Sn2S2SeTe (space group P3m1, #156), (0001) biaxial strain, ε∥ = +2%, ε⊥ = 0; PBE+D3(BJ); mean distance to the closest neighbouring atom: 2.714 Å; distance from sulfur to the closest atom in its first coordination shell: 2.649 Å; longest S–neighbour distance in the first coordination sphere: 2.649 Å
chromium vanadate (space group P-421m, #113), (100) biaxial strain, ε∥ = +2.4%, ε⊥ = 0; DFT-PBE; mean distance to the closest neighbouring atom: 1.906 Å; distance from chromium to the closest atom in its first coordination shell: 1.957 Å; longest Cr–neighbour distance in the first coordination sphere: 2.004 Å
Al-Sn compound Al3Sn (space group P63/mmc, #194), using the Ti3Sn cell parameters; DFT-PBEsol; mean distance to the closest neighbouring atom: 2.835 Å; ⟨dNN⟩ (Al site, 12-fold coordination): 2.899 Å
lead zirconium tin oxide (Pb2ZrSnO6) (space group P4/mmm, #123), using the Pb2RuSnO6 cell parameters; DFT-PBEsol; mean distance to the closest neighbouring atom: 2.154 Å; ⟨dNN⟩ (Zr site, 6-fold coordination): 2.010 Å
Pb2GeSe3 (space group P-3m1, #164), under +2.4% shear between [0001] and [1-100]; DFT-PBEsol; mean distance to the closest neighbouring atom: 2.913 Å; distance from lead to the closest atom in its first coordination shell: 3.010 Å; longest Pb–neighbour distance in the first coordination sphere: 3.074 Å
15R-zinc sulfide, uniaxial strain ∥ [11-20]: -3.6%, transverse dimensions constant; DFT-PBEsol; mean distance to the closest neighbouring atom: 2.290 Å; distance from sulfur to the closest atom in its first coordination shell: 2.289 Å; longest S–neighbour distance in the first coordination sphere: 2.302 Å
Ti-Mo-Ir compound Ti5MoIr6 (space group Pm, #6), (010) biaxial strain, ε∥ = +1.5%, ε⊥ = 0; DFT-PBEsol; mean distance to the closest neighbouring atom: 2.623 Å; distance from molybdenum to the closest atom in its first coordination shell: 2.623 Å; longest Mo–neighbour distance in the first coordination sphere: 3.081 Å
hafnium molybdenum nitride (HfMoN2) (space group P-6m2, #187), (0001) biaxial strain, ε∥ = +2%, ε⊥ = 0; DFT-PBE; mean distance to the closest neighbouring atom: 2.232 Å; distance from hafnium to the closest atom in its first coordination shell: 2.289 Å; longest Hf–neighbour distance in the first coordination sphere: 2.289 Å